Calculated properties

Compound	System	Functional	Remark	Result
m-zirconium(IV) oxide	nearest-neighbor Si_Zr–Si_Zr pair, charge 0, atom: Si with 6 O at 1.76 to 1.88 Å, part of the defect	r²SCAN	-	net Bader charge on Si in the ground state 3.20 e
Si(100)-(2×1), with one F on each dimer atom	surface Si atom (bonded to F and 2 Si, and to C of the adsorbate; 1.4 Å below the adsorbate-free surface's top heavy atom) beside reacted HCOOH (inserted into a surface Si-Si bond), coverage 0.85 per nm²	r2SCAN on r2SCAN+rVV10 geometries	other products may be lower	Si Bader charge (ground state) 1.42 e; Bader charge on core-ionised Si, counting the hole's positive charge 0.43 e
bare β-Si3N4(10-10)	Si atom (bonded to 3 C and Cl) of intact adsorbed SiMe3Cl, coverage 0.76 per nm²	r2SCAN on r2SCAN+rVV10 geometries	at best metastable, as a reacted form is lower	Si Bader charge (ground state) 2.75 e; Bader charge on core-ionised Si, counting the hole's positive charge 1.72 e; change in adsorbate Bader electron population from the ground state to the core-hole state (overestimates electron transfer) 0.14
4H-carborundum	nearest-neighbor N_C–Mg_Si pair, 4H polytype, charge -1, on the Si site with 4 C at 1.88 to 1.89 Å and the C site with 4 Si at 1.88 to 1.90 Å, atom: Si with 1 N at 1.82 Å and 3 C at 1.87 to 1.88 Å, 1.8 Å from the defect	r²SCAN	-	net Bader charge on Si in the ground state 2.79 e; Bader charge difference Δq of Si (defective minus pristine crystal) 0.05 e